Calculated properties

crystal	space group	system	theory	density of electronic states g(E) within roughly 0.4 eV on either side of the Fermi level [states/eV per atom]
C1 Hf2 Zn1	P63/mmc	C-site P (PC), on 1 of 8 sublattice sites	vdW-DF-cx	0.603
V2Pt3	I4/mmm	neutral Pt-on-V antisite, 25-atom cell	HSE06	0.605